| compound | symmetry | functional | cell volume per atom [Å³/atom] |
|---|---|---|---|
| Al4In2WO12 | P1 | r²SCAN | 10.4 |